r2SCAN gives a crystalline Hf3Lu gate on a-ZrO2, with 2 O/nm² at the interface (remark: a learned potential made the glass) a work function of the parted electrode of 3.661 eV and a unrelaxed work of separation of 4.897 J/m². r2SCAN predicts that YSn3 on AlGaSb2(001) has an interface energy of 0.10 J/m². r²SCAN+rVV10 predicts that PtSn(10-10) grown on BaMg2Bi2(0001) (remark: this method failed a lab check: work of separation) has a work of separation of 1.27 J/m². r2SCAN gives Nb3Au2 on an AlAs(110) substrate an interface energy of 0.96 J/m². r²SCAN+rVV10 with HSE06 band edges predicts that the AgLaOS(001)/RbI(100) interface has a valence offset (film less substrate) of 0.84 eV and a conduction offset (film less substrate) of -1.37 eV. r²SCAN+rVV10 gives R-3m Sb(01-15) on I4/mcm Mo5Si3(110) a work of separation of 2.22 J/m², a shortest distance across of 2.62 Å and a contact potential of -0.33 eV. HSE06 with spin–orbit coupling predicts that Al0.25Ga0.75As0.5Sb0.5/Al0.6875Ga0.3125As0.8125Sb0.1875 on In0.875Ga0.125P(110) has an electron barrier from the first layer into the second of 0.106 eV, a hole barrier from the first layer into the second of 0.465 eV, a theoretical first layer's gap of 1.092 eV and a theoretical second layer's gap of 1.664 eV. r2SCAN gives a Zn3Ni gate on a-ZrO2 (remark: a learned potential made the glass) a work function of the parted electrode of 4.069 eV and a unrelaxed work of separation of 1.006 J/m². HSE06 with spin–orbit coupling predicts that In0.8125Ga0.1875As0.875Sb0.125/Al0.5Ga0.5Sb on GaSb(001) has an electron barrier from the first layer into the second of 1.278 eV, a hole barrier from the first layer into the second of -0.235 eV, a theoretical first layer's gap of 0.141 eV and a theoretical second layer's gap of 1.184 eV. r²SCAN+rVV10 with HSE06 band edges gives the Er2O2Se(0001)/NbBO4(100) interface (remark: 4f levels left out) a valence offset (film less substrate) of 2.91 eV and a conduction offset (film less substrate) of 1.58 eV. r²SCAN+rVV10 with HSE06 band edges gives the SrHCl(001)/rhombohedral MoS2(0001) interface a valence offset (film less substrate) of -1.36 eV and a conduction offset (film less substrate) of 2.27 eV. r²SCAN+rVV10 with HSE06 band edges predicts that the MgSc2S4(100)/Sc4C3(100) interface has a valence offset (film less substrate) of -2.43 eV and a conduction offset (film less substrate) of -0.80 eV.